Calculations on a (10-11) slab of Mn3Ge2 (R-3m) (4.2 Å thick) with r²SCAN yield a magnetic moment of 2.22 μB per atom.

Calculations on a (11-20) slab of NiAs-type NbS (4.9 Å thick) with SG4 (remark: doubtful: it includes the strain energy of another functional's geometry) yield a surface energy of 1.40 J/m².

With HSE03+SOC, we obtain for Cr substituting for Ru in RuAl6 (Cmcm) (1 of 4 replaced) a density of states within about 0.4 eV of the Fermi level of 0.225 states/eV per atom.

With HSE06, we obtain for Se substituting for Al (4-fold site) in Ca2Al2O5 (Ima2) (1 of 8 replaced) a computed widest gap near the Fermi level of 1.974 eV, a computed gap between filled and empty levels of 1.974 eV, a net spin moment of the cell of 1 μB and a largest spin moment on one atom of 0.231 μB.

With rev-vdW-DF2, we obtain for the (110) surface of Nb2IrPd (P4/mmm) (7.9 Å film) a density of states within about 0.2 eV of the Fermi level of 0.912 states/eV per atom.

With HSE06, we obtain for a neutral Te-on-Ta antisite (6-fold site) in TaWS3Te (P1) (24-atom cell) a density of states within about 0.4 eV of the Fermi level of 0.280 states/eV per atom.

With HSE06, we obtain for Pd7Cu (Fm-3m) (remark: doubtful) a density of states within about 0.4 eV of the Fermi level of 0.980 states/eV per atom.

With PBEsol, we obtain for a neutral I-on-Cl antisite in Cs2PdI2Cl4 (I4/mmm) (36-atom cell, from the pure elements) a formation energy of 0.62 eV.